When a supported In_2 cluster on the θ-TaN(0001) surface with a complete NH layer in the next N positions (lowest form found, unreacted with the surface) is calculated with RPBE (remark: the same calculation in r2SCAN+rVV10 missed its lab check; an idealized termination), the energy gain per atom on clustering of isolated adatoms (positive if clustering is favorable) is -0.13 eV, the ΔE for detaching one adatom to infinite separation on the surface is -0.26 eV and the cohesive energy per atom of the adsorbed cluster, including its bonding to the surface, vs. free atoms (positive = bound) is 1.04 eV.

We ran PBEsol on Ir_3 cluster on Si(100)-(2×1) with Cl on both dimer atoms, one apiece (lowest form found, including any reaction with the surface) (remark: the same calculation in r2SCAN+rVV10 missed its lab check; an atom lies within the surface; may include a change of the surface itself; the lowest form lies wholly beneath the top layer; it reacts with the surface, and a lower structure may well be missing) and found that its energy gain per atom on clustering of isolated adatoms (positive if clustering is favorable) is 0.82 eV.